* ordered In0.5Ga0.5Se, sheet: LDA (remark: doubtful) EA 4.98 eV
* GeBiInTe4 [R3m], sheet, 2 layers: HSE06 (remark: doubtful) EA 4.51 eV